First-principles data

2H-S2W in P6_3/mmc, substitutional As impurity at the S site, Δμi = 0 for all elements, relative to the elemental phases by HSE (remark: not checked against measurements) => E_form (EF at midgap) 1.38 eV, ground-state defect charge for EF − EV = Eg/2 -1 e, formation energy at the VBM for charge state -1 2.17 eV
cubic diamond (C), Cl in an interstitial position, Δμi = 0 for all elements, relative to the elemental phases by r2SCAN with HSE06 band edges (remark: a lower state may be missing; not checked against measurements) => E_form (EF at midgap) 21.84 eV, ground-state defect charge for EF − EV = Eg/2 0.00 e
alpha-Sb2Te3, substitutional Ru impurity at the Sb site, Δμi = 0 for all elements, relative to the elemental phases by HSE (remark: an unsure finite-size correction; a hybrid suits this metal reservoir poorly; not checked against measurements) => E_form (EF at midgap) -0.27 eV, ground-state defect charge for EF − EV = Eg/2 -1 e, formation energy at the VBM for charge state -1 -0.06 eV
trigonal Te, Cl at a substitutional site, Δμi = 0 for all elements, relative to the elemental phases by rev-vdW-DF2 with HSE06 band edges (remark: an unsure finite-size correction; not checked against measurements) => E_form (EF at midgap) -0.40 eV, ground-state defect charge for EF − EV = Eg/2 1 e
t-O2Zr, substitutional Be impurity at the Zr site, Δμi = 0 for all elements, relative to the elemental phases by HSE (remark: a hybrid suits this metal reservoir poorly; not checked against measurements) => E_form (EF at midgap) 5.89 eV, ground-state defect charge for EF − EV = Eg/2 -2 e, formation energy at the VBM for charge state -2 11.63 eV
α-Al2O3 in R-3c, interstitial As, with the pure elements as reservoirs by r2SCAN with HSE06 band edges (remark: a lower state may be missing; an unsure finite-size correction; not checked against measurements) => E_form (EF at midgap) 10.03 eV, ground-state defect charge for EF − EV = Eg/2 3 e
alpha-Ga2O3, substitutional B impurity at the Ga site, Δμi = 0 for all elements, relative to the elemental phases by HSE (remark: not checked against measurements) => E_form (EF at midgap) 0.26 eV, ground-state defect charge for EF − EV = Eg/2 0.00 e, formation energy at the VBM for charge state 0 0.26 eV
N2OSi2 in Cmc2_1, substitutional H impurity at the O site, Δμi = 0 for all elements, relative to the elemental phases by rev-vdW-DF2 with HSE06 band edges (remark: not checked against measurements) => E_form (EF at midgap) 6.25 eV, ground-state defect charge for EF − EV = Eg/2 1 e
As2Se3 in C2/m, substitutional Zn impurity at the As site, 4i site, CN = 6 (Se), d_avg = 2.68 Å, each μ equal to that of the pure element by rev-vdW-DF2 with HSE06 band edges (remark: not checked against measurements) => E_form (EF at midgap) -0.61 eV, ground-state defect charge for EF − EV = Eg/2 -1 e
2H-Se2W, substitutional Ru impurity at the W site, Δμi = 0 for all elements, relative to the elemental phases by HSE (remark: a hybrid suits this metal reservoir poorly; not checked against measurements) => E_form (EF at midgap) 1.80 eV, ground-state defect charge for EF − EV = Eg/2 0.00 e, formation energy at the VBM for charge state +1 1.33 eV, formation energy at the VBM for charge state 0 1.80 eV
4H-CSi, substitutional W impurity at the Si site, at the 2a Wyckoff position, CN = 4 (C), d_avg = 1.88 Å, Δμi = 0 for all exchanged species, referenced to the pure elements by HSE (remark: a hybrid suits this metal reservoir poorly; not checked against measurements) => E_form (EF at midgap) 4.49 eV, ground-state defect charge for EF − EV = Eg/2 1 e, formation energy at the VBM for charge state +2 1.89 eV, formation energy at the VBM for charge state +1 2.92 eV, formation energy at the VBM for charge state 0 4.61 eV, formation energy at the VBM for charge state -1 7.73 eV
cubic O3SrTi, Cl in an interstitial position, Δμi = 0 for all elements, relative to the elemental phases by HSE (remark: a lower state may be missing; the guest may have taken a host atom's site; not checked against measurements) => E_form (EF at midgap) 3.82 eV, ground-state defect charge for EF − EV = Eg/2 1 e, formation energy at the VBM for charge state +1 2.16 eV, formation energy at the VBM for charge state -1 6.14 eV
Al7BN8 in Cm, H on N's site, an ordered alloy, on the 2a site with 1 B + 3 Al neighbours at a mean 1.83 Å, with the pure elements as reservoirs by r2SCAN with HSE06 band edges (remark: not checked against measurements) => E_form (EF at midgap) 3.66 eV, ground-state defect charge for EF − EV = Eg/2 2 e
HfO4Zr in Cmmm, substitutional La impurity at the Hf site, Δμi = 0 for all elements, relative to the elemental phases by HSE (remark: a lower state may be missing; a hybrid suits this metal reservoir poorly; not checked against measurements) => E_form (EF at midgap) 2.04 eV, ground-state defect charge for EF − EV = Eg/2 -1 e, formation energy at the VBM for charge state +1 3.90 eV, formation energy at the VBM for charge state 0 4.29 eV, formation energy at the VBM for charge state -1 4.69 eV
monoclinic HfO2 in P21/c, Si on Hf's site, with the pure elements as reservoirs by HSE (remark: a hybrid suits this metal reservoir poorly; not checked against measurements) => E_form (EF at midgap) 4.76 eV, ground-state defect charge for EF − EV = Eg/2 0.00 e, formation energy at the VBM for charge state +4 1.53 eV, formation energy at the VBM for charge state +2 2.52 eV, formation energy at the VBM for charge state 0 4.76 eV, formation energy at the VBM for charge state -1 9.46 eV
Al7N8Sc in Cm, substitutional Be impurity at the Al site, chemically ordered alloy, 2a site, 4 N neighbors, mean bond length 1.91 Å, elemental reservoirs by r2SCAN with HSE06 band edges (remark: not checked against measurements) => E_form (EF at midgap) 2.04 eV, ground-state defect charge for EF − EV = Eg/2 -1 e
B-Nb2O5 in C2/c, H on O's site, on the 8f site with 2 Nb neighbours at a mean 1.94 Å, with the pure elements as reservoirs by HSE (remark: not checked against measurements) => E_form (EF at midgap) 2.71 eV, ground-state defect charge for EF − EV = Eg/2 1 e, formation energy at the VBM for charge state +1 0.62 eV, formation energy at the VBM for charge state 0 4.31 eV
rhombohedral AlLaO3 in R-3c, substitutional Sn impurity at the La site, Δμi = 0 for all elements, relative to the elemental phases by HSE (remark: a hybrid suits this metal reservoir poorly; not checked against measurements) => E_form (EF at midgap) 7.26 eV, ground-state defect charge for EF − EV = Eg/2 -1 e, formation energy at the VBM for charge state +1 5.18 eV, formation energy at the VBM for charge state -1 9.97 eV
zincite (OZn), substitutional F impurity at the O site, Δμi = 0 for all elements, relative to the elemental phases by r2SCAN with HSE06 band edges (remark: not checked against measurements) => E_form (EF at midgap) -1.45 eV, ground-state defect charge for EF − EV = Eg/2 1 e
cubic AlAs, substitutional Cr impurity at the Al site, Δμi = 0 for all elements, relative to the elemental phases by HSE (remark: a hybrid suits this metal reservoir poorly; not checked against measurements) => E_form (EF at midgap) 1.84 eV, ground-state defect charge for EF − EV = Eg/2 0.00 e, formation energy at the VBM for charge state +1 1.56 eV, formation energy at the VBM for charge state 0 1.84 eV, formation energy at the VBM for charge state -1 2.90 eV
Al7InN8 in Cm, substitutional Fe impurity at the In site, chemically ordered alloy, elemental reservoirs (Δμi = 0 for all species) by rev-vdW-DF2 with HSE06 band edges (remark: not checked against measurements) => E_form (EF at midgap) 0.07 eV, ground-state defect charge for EF − EV = Eg/2 0.00 e
B3 AlSb, Si in an interstitial position, Δμi = 0 for all elements, relative to the elemental phases by HSE (remark: a lower state may be missing; not checked against measurements) => E_form (EF at midgap) 3.50 eV, ground-state defect charge for EF − EV = Eg/2 1 e, formation energy at the VBM for charge state +2 1.87 eV, formation energy at the VBM for charge state +1 2.63 eV, formation energy at the VBM for charge state 0 3.58 eV, formation energy at the VBM for charge state -2 6.42 eV
GeSi3 in P-4m2, O in an interstitial position, chemically ordered alloy, elemental reservoirs (Δμi = 0 for all species) by r2SCAN with HSE06 band edges (remark: a lower state may be missing; not checked against measurements) => E_form (EF at midgap) -2.83 eV, ground-state defect charge for EF − EV = Eg/2 0.00 e
zinc-blende AlP in F-43m, Sn on P's site, with the pure elements as reservoirs by r2SCAN with HSE06 band edges (remark: not checked against measurements) => E_form (EF at midgap) 3.55 eV, ground-state defect charge for EF − EV = Eg/2 0.00 e